When YNi₃CuAl (No. 10) is calculated with r2SCAN, the shear modulus is 68.1 GPa, the Young's modulus is 176 GPa, the Poisson ratio is 0.29, the density is 6.96 g/cm³, the hydrostatic bulk modulus is 141 GPa and the universal anisotropy index is 0.11.
When Sr₂Rh₃IrSn₄ (No. 115) is calculated with r2SCAN, the shear modulus is 32.0 GPa, the Young's modulus is 87.0 GPa, the Poisson ratio is 0.36, the density is 8.63 g/cm³, the hydrostatic bulk modulus is 103 GPa and the universal anisotropy index is 0.16.
We ran r2SCAN on SrIn2 (P63/mmc) and found that its shear modulus is 31.6 GPa, its Young's modulus is 74.8 GPa, its Poisson ratio is 0.18, its density is 5.90 g/cm³, its hydrostatic bulk modulus is 38.5 GPa and its universal anisotropy index is 0.27.
We ran r2SCAN+U on double perovskite Ba₂CoReO₆ and found that its shear modulus is 63.3 GPa, its Young's modulus is 165 GPa, its Poisson ratio is 0.30, its density is 7.71 g/cm³, its hydrostatic bulk modulus is 141 GPa and its universal anisotropy index is 0.69.
When Ba2SrIn (P4/mmm) is calculated with r2SCAN, the shear modulus is 9.0 GPa, the Young's modulus is 22.4 GPa, the Poisson ratio is 0.24, the density is 3.94 g/cm³, the hydrostatic bulk modulus is 13.9 GPa and the universal anisotropy index is 0.79.
In the lab, Cr2Al (I4/mmm) shows a density of 5.633 g/cm³ (X-ray). We ran r2SCAN on Cr₂Al (No. 139) and found that its shear modulus is 119 GPa, its Young's modulus is 268 GPa, its Poisson ratio is 0.12, its density is 5.42 g/cm³, its hydrostatic bulk modulus is 118 GPa and its universal anisotropy index is 0.31.
We ran r2SCAN on HfVIr (No. 74) and found that its shear modulus is 93.5 GPa, its Young's modulus is 247 GPa, its Poisson ratio is 0.32, its density is 14.5 g/cm³, its hydrostatic bulk modulus is 227 GPa and its universal anisotropy index is 0.57.
We ran r2SCAN+rVV10 on Ba₄BiI₅ (No. 71) and found that its shear modulus is 9.9 GPa, its Young's modulus is 25.3 GPa, its Poisson ratio is 0.28, its density is 4.79 g/cm³, its hydrostatic bulk modulus is 19.2 GPa and its universal anisotropy index is 1.5.
When LiZnP3O9 (P212121) is calculated with r2SCAN, the shear modulus is 45.3 GPa, the Young's modulus is 116 GPa, the Poisson ratio is 0.28, the density is 3.34 g/cm³, the hydrostatic bulk modulus is 85.8 GPa and the universal anisotropy index is 0.25.
We ran r2SCAN+rVV10 on Bi₂AsS₂ (No. 12) and found that its shear modulus is 22.7 GPa, its Young's modulus is 57.0 GPa, its Poisson ratio is 0.25, its density is 7.19 g/cm³, its hydrostatic bulk modulus is 37.3 GPa and its universal anisotropy index is 1.2.
When Ca₅Rh₁₉P₁₂ (No. 189) is calculated with r2SCAN, the shear modulus is 71.7 GPa, the Young's modulus is 190 GPa, the Poisson ratio is 0.33, the density is 7.83 g/cm³, the hydrostatic bulk modulus is 184 GPa and the universal anisotropy index is 0.12.
We ran r2SCAN on HfTi₂Nb (No. 123) and found that its shear modulus is 38.8 GPa, its Young's modulus is 105 GPa, its Poisson ratio is 0.35, its density is 8.02 g/cm³, its hydrostatic bulk modulus is 115 GPa and its universal anisotropy index is 0.10.